{"formula": "w-AlN", "case": "missing Al atom complexed with B replacing Al, charge 0, spin 3/2, about C1 symmetry, nucleus: Al with 4 N at 1.86 to 1.93 Å, 3.57 Å from the atom with the most spin", "xc": "PBEsol on HSE06 geometries", "²⁷Al quadrupolar coupling constant [MHz]": 4.32, "net spin within the atom's Voronoi cell [electrons]": 0.002}
{"formula": "decomposition of surface-bound Ir(cyclo-C(CHCH3)CHCHCHCH) to adsorbed Ir and adsorbed cyclo-C(CHCH3)CHCHCHCH on iridium (111)", "xc": "optB88-vdW//rev-vdW-DF2", "remark": "this method puts whole depositions too far uphill", "ΔE_rxn (species adsorbed separately) [eV]": 0.04}
{"formula": "Si_3≡C• defect near the interface of SiO2 on the polar faces of 4H-SiC", "case": "0.8 Å into the 4H-SiC from interface 2, the C face, (000-1), of 4H-SiC against SiO2, total charge -1, reaction: C-H + H in a bond of the channel → bare C + H2", "xc": "DFT-r2SCAN", "remark": "one path at one site in one model; the bonds that change differ from those named; an end point may not be fully relaxed; a higher saddle may be missing; more than one step, with one saddle converged; the same calculation in HSE06 missed its lab check", "energy of the transition state relative to the neutral dangling bond alone, H2 in the gas and an electron at the conduction edge of 4H-SiC [eV]": 1.72}
{"formula": "gas-phase dissociation AsMe2Ph⁺ → AsMe2 + Ph⁺", "xc": "ωB97M-V//ωB97X-D3(BJ)", "remark": "not checked against measurements", "fragmentation energy at 0 K [eV]": 3.59}
{"formula": "amorphous Al2O3 with 7.2 OH per 100 Å² of surface", "case": "Mo(CO)6 adsorbed on a full inhibitor layer of methanethiol (bound by MeSH + OH* → CH3S* + H2O; 4.5 per nm²), less one molecule per cell,, 1.11 nm² surface unit cell", "xc": "transition-state theory on rev-vdW-DF2//r2SCAN+rVV10", "remark": "not checked against measurements; one patch of a glass that a learned potential made; the slab has a lower form; with estimated vibrations", "Arrhenius desorption activation energy of the intact molecule at 250 °C [eV]": 0.44, "common logarithm of k_des in s⁻¹ for the molecularly adsorbed species leaving intact at 150 °C": 11.2, "common logarithm of k_des in s⁻¹ for the molecularly adsorbed species leaving intact at 250 °C": 12.2, "common logarithm of k_des in s⁻¹ for the molecularly adsorbed species leaving intact at 350 °C": 12.9}
{"formula": "amorphous InGaZnO4", "case": "Zn atom (bonded to 4 O; 2.81 Å from the defect) at an O vacancy holding one H (charge +1; as H on metal; the missing O was bonded to 1 In, 1 Ga and 1 Zn; nearest metals Ga at 1.7 Å, Zn at 2.1 Å, In at 2.3 Å, Zn at 2.8 Å and Zn at 3.0 Å)", "xc": "DFT-r2SCAN", "remark": "not checked against measurements; a learned potential made the glass; without the cell's charged background, about 0.2 eV higher per unit of positive charge; with the core hole its sign may differ", "Zn 1s binding energy shift in the initial-state approximation, relative to the Zn mean in the pristine film [eV]": 0.09, "Zn 1s binding energy shift in the initial-state approximation, relative to the same atom without the defect [eV]": 0.12}
{"formula": "amorphous In-Ga-Zn-O (In:Ga:Zn = 4:1:1)", "case": "H atom (neighbours In at 1.82 Å (which has 5 O), In at 2.12 Å (5 O), Zn at 2.24 Å (4 O); nearest O at 2.36 and 2.51 Å) at interstitial H (charge -1; as H on metal; nearest metals In at 1.8 Å, In at 2.1 Å, Zn at 2.2 Å, Zn at 2.8 Å and Ga at 3.0 Å)", "xc": "LAK on r2SCAN geometries", "remark": "such values missed their lab check, which had only other elements; a learned potential made the glass; the structure isn't a minimum in HSE06; usually not the lowest form at this charge", "²H quadrupolar coupling constant (C_Q) [MHz]": 0.059, "EFG asymmetry parameter η": 0.28}
{"formula": "amorphous In-Ga-Zn-O (In:Ga:Zn = 5:1:3)", "case": "O atom (bonded to 3 In and 1 Ga; 3.72 Å from the defect) at interstitial H (charge +1; as a hydroxyl; nearest metals Zn at 2.4 Å, In at 2.5 Å, In at 2.8 Å, In at 3.0 Å and In at 3.1 Å)", "xc": "DFT-r2SCAN", "remark": "such values missed their lab check; a learned potential made the glass; the sign means little, as η is near 1", "oxygen-17 quadrupolar coupling C_Q [MHz]": -2.64, "EFG asymmetry parameter η": 0.90}
{"formula": "Pt5 cluster adsorbed on clean GaN(10-10)", "case": "lowest total energy among the structures sampled, no cluster-surface reaction", "xc": "rev-vdW-DF2", "remark": "the same calculation in r2SCAN+rVV10 missed its lab check; a larger cell may hold a lower, longer shape; the program warned about an electronic state", "average binding energy per atom of the supported cluster, free-atom reference (positive = bound) [eV]": 4.80}
{"formula": "gas-phase reaction SnH3(iBu) → SnH3 + iBu", "xc": "PBE0-D3(BJ)", "BDE at 298 K [kJ/mol]": 264.0, "ΔS of reaction at T = 298 K and p = 1 bar [J/(mol K)]": 170}
{"formula": "1T-HfS2", "sg": "P-3m1", "case": "interstitial H", "xc": "DFT-HSE06", "r_min(H–S), charge state q = +1 [angstrom]": 1.36, "r_min(H–Hf), charge state q = -1 [angstrom]": 2.03}
{"formula": "Cr-doped layered hexagonal AlN (33.3% of cation sites, layers held flat)", "case": "zero pressure, one Al32Cr16N48 SQS", "xc": "DFT-r2SCAN", "remark": "not checked against measurements; an electronic state is unsure", "lattice parameter a [angstrom]": 3.356, "c-axis length [angstrom]": 4.130}
{"formula": "8-formula-unit anatase TiO2 supercell with 1 Hf substituted for Ti", "case": "(001) film at +2% biaxial strain, space group P2, the ideal anatase cell's axes a ≤ b", "xc": "DFT-PBEsol", "remark": "the same calculation in r2SCAN+rVV10 missed its lab check; the cell is polar, so this may be a frozen ferroelectric's response; r2SCAN+rVV10 missed a lab check of how strain shifts anatase's soft mode", "soft phonon frequency for polarization along a [cm⁻¹]": 51, "soft-mode frequency along the b axis [cm⁻¹]": 51, "frequency of the soft mode polarized along c [cm⁻¹]": 113, "Δε_soft/ε_ion along a": 0.10, "fraction of the b-axis ionic permittivity due to the soft mode": 0.10, "soft-mode fraction of the ionic dielectric constant along c": 0.18}
{"formula": "(100) crystal plane of beta-phase ZrF4, as a surface", "case": "reaction Zr* + PMe3(g) → Zr(PMe3)* at a top Zr atom (originally bonded to 6 F), surface unit cell of 1.54 nm²", "xc": "r2SCAN+rVV10", "remark": "not checked against measurements", "reaction energy of the ligand's uptake [eV]": -1.68}
{"formula": "aqueous-phase Ge-H cleavage reaction between HF and the GeH(SiH3)F-H cluster representing SiGe", "case": "3 additional explicit waters, etchant concentration 1 mol/L, direct mechanism with no adduct formation, alternative to the lowest-energy path located", "xc": "LC-ωPBE-D3(BJ)/SMD//B3LYP-D4", "remark": "this method missed its lab check; ωB97M-V's barriers for Ge and SiGe are far above those from measured etch rates", "Gibbs free energy barrier at 25 °C (largest rise from the reactants or any preceding minimum) [kJ/mol]": 130.8}
{"formula": "monoclinic (P21/c) Hf0.5Zr0.5O2 with Al on 6.25% of the cation sites, Si on 3.12% of the cation sites and compensating vacancies on 1.56% of the O sites", "case": "stress-free, one quasi-random Zr15Hf14Al2SiO63 cell", "xc": "HSE06 on r2SCAN+rVV10 geometries", "remark": "not checked against measurements", "computed Eg (counting any defect levels) [eV]": 5.41}
{"formula": "N vacancy with added Cl near the interface of SiO2 on Si3N4", "case": "depth in a-SiO2 = 1.1 Å, relative to interface 1", "xc": "DFT-HSE06", "remark": "one site in one model; shallow levels aren't counted", "stable charge state at the VBM of amorphous Si3N4 [e]": 2}
{"formula": "the reaction OCH(O)NCHO* → NCHO* + HCOO* on Cu(111)", "xc": "rev-vdW-DF2", "r(N···C) of the scissile bond in the transition structure [angstrom]": 1.92, "abs(ν_imag) at the TS, rigid slab [cm⁻¹]": 309, "Q_ads^TS (Bader, net) [e]": -1.60, "ZPE correction to the forward barrier [eV]": -0.07}
{"formula": "ScPtGa", "sg": "Pnma, No. 62", "case": "crystal structure from r2SCAN, cell edges b, a, c in order of increasing length", "xc": "DFT-r2SCAN", "average Fermi velocity [×10⁵ m/s]": 5.97}
{"formula": "ZrSi2", "sg": "Cmcm, No. 63", "case": "Cl replacing Si, Si site, Wyckoff 4c, nearest neighbor Si, dNN = 2.39 Å", "xc": "LAK + defect scattering theory", "remark": "not checked against measurements", "isotropic average of the dilute-limit defect resistivity per at.% [μΩ cm per at.%]": 28.7}
{"formula": "pristine Ru(0001)", "case": "reaction Ru(dmbd)(CO)3 → Ru(dmbd)(CO)2* + CO* (Ru(dmbd)(CO)3 = tricarbonyl(2,3-dimethylbutadiene)ruthenium) at a full inhibitor layer of ethanol (bound by EtOH → C2H5O* + ½ H2; 5.7 per nm²), 1.57 nm² surface unit cell", "xc": "r2SCAN+rVV10", "remark": "not checked against measurements; from a constrained structure, not a true saddle; the inhibitors move aside, over an unknown barrier; the top may be a constrained point on the way into the layer", "TS energy relative to separated reactants [eV]": 0.73}
{"formula": "(2×1)-reconstructed Si0.5Ge0.5(100) with each dimer atom capped by one H", "case": "reaction Si-H* + HfCl4 → Si-Cl* + HfHCl3, 1.22 nm² surface unit cell", "xc": "r2SCAN+rVV10", "remark": "one random arrangement of the alloy", "Si–Cl separation at the saddle point for the bond that forms [angstrom]": 2.22, "Hf–H separation at the saddle point for the bond that forms [angstrom]": 1.88, "dTS(Si–H) of the bond cleaved in the reaction [angstrom]": 2.01, "dTS(Hf–Cl) of the bond cleaved in the reaction [angstrom]": 2.62, "lower limit on the imaginary-mode wavenumber at the TS [cm⁻¹]": 36, "zero-point energy correction to the transition-state energy relative to the separated reactants [eV]": -0.01}
{"formula": "PdIn", "sg": "Pm-3m, No. 221", "case": "r2SCAN-optimized geometry", "xc": "r2SCAN + spin-orbit coupling + Boltzmann transport with a constant mean free path", "remark": "not checked against measurements", "orbital magnetoresistance with the field perpendicular to the current (three-axis average, field × mean free path = 100 T nm) [%]": 0.51, "orbital magnetoresistance with the field perpendicular to the current (three-axis average, field × mean free path = 1000 T nm) [%]": 15, "ordinary (orbital) longitudinal magnetoresistance averaged over three axes at a field–mean-free-path product of 100 T nm [%]": 0.14, "ordinary (orbital) longitudinal magnetoresistance averaged over three axes at a field–mean-free-path product of 1000 T nm [%]": 6.1}
{"formula": "dissociative (e,2e) reaction of gas-phase SO2H2 leading to atomic H and rearranged HSO2⁺", "xc": "B2GP-PLYP-D3(BJ)//ωB97X-D3(BJ)", "remark": "not checked against measurements", "thermochemical onset at 0 K [eV]": 10.80}
{"formula": "Al3Hf", "sg": "I4/mmm, No. 139", "case": "chlorine displaced off-center from the hafnium lattice site, Al3Ti-type structure", "xc": "RPBE + defect scattering theory", "remark": "not checked against measurements", "isotropic average of the dilute-limit defect resistivity per at.% [μΩ cm per at.%]": 43.4}
{"formula": "fluorinated rutile SnO2(110) slab with 9.3 surface F per nm²", "case": "reaction Sn* + 4 F* + HCl(g) → Sn vacancy + SnF3Cl(g) + HF(g) at a top Sn atom (originally bonded to 5 O and 1 F), surface unit cell of 1.29 nm²", "xc": "RPBE//r2SCAN+rVV10", "remark": "r2SCAN+rVV10 missed its lab check on which materials etch; sensitive to the slab's thickness", "overall reaction energy per removed atom [eV]": 2.28}
{"formula": "gaseous InCl2(NH2)", "case": "name: amidodichloroindium", "xc": "binary-encounter-Bethe (BEB) theory on Hartree-Fock orbitals with an ωB97M-V threshold", "remark": "not checked against measurements", "100 eV total electron ionisation (EI) cross-section [Å²]": 11.9, "200 eV total electron ionisation (EI) cross-section [Å²]": 9.59, "500 eV total electron ionisation (EI) cross-section [Å²]": 5.77, "1000 eV total electron ionisation (EI) cross-section [Å²]": 3.55}
{"formula": "hydrogenated a-SiCN containing 21 atom % H (Si46N32C26H28 supercell)", "case": "reaction Si-C + H2O → Si-OH + H-C of one molecule with one Si-C bond, attack on Si bonded to 2 N and 2 C, cleaving one 1.91 Å bond to C that carries 1 H and 3 Si, at 84°, 114° and 122° to that bond, site chosen for low product energy", "xc": "PBE0-D3(BJ) on r2SCAN+rVV10 geometries", "remark": "the same calculation in r2SCAN+rVV10 missed its lab check on reaction energies; the glass is a bond-switching model; this glass's gap and easiest reactions may be those of defects", "ΔE_rxn (vs. free molecule + empty glass, negative = favourable) [eV]": -1.75}
{"formula": "Hf(NH)I* dissociation to HfNI* + H* on the HfN(100) surface exposing both Hf and N", "xc": "optB88-vdW//rev-vdW-DF2", "remark": "the same calculation in rev-vdW-DF2 missed its lab check; the program warned about an electronic state; the barrier may be too low, as DFT didn't follow the whole path", "activation barrier relative to the adsorbed reactant [eV]": 1.10}
{"formula": "Ru(C3H4N2)(OH)(H2O)4⁺ (aq)", "case": "octahedral, singlet, ligand bound by 1 ring N, protonated at ring N; ligand, in any protonation state: imidazole", "xc": "ωB97M-V/SMD//B3LYP-D4 with 12 explicit outer waters", "sum of IAO charges on the outer-shell water molecules [e]": 0.15}
{"formula": "gas-phase dissociation Ga(SiMe3)Cl2 → Ga(SiMe3)Cl + Cl", "xc": "PBE0-D3(BJ)//ωB97X-D3(BJ)", "remark": "not checked against measurements", "BDE at 0 K [eV]": 4.27}
{"formula": "dimer-to-monomer reaction (MgF2)2 → MgF2 + MgF2 in the vapor phase", "xc": "PBE0-D3(BJ)//ωB97X-D3(BJ)", "remark": "not checked against measurements", "BDE at 0 K [eV]": 2.53}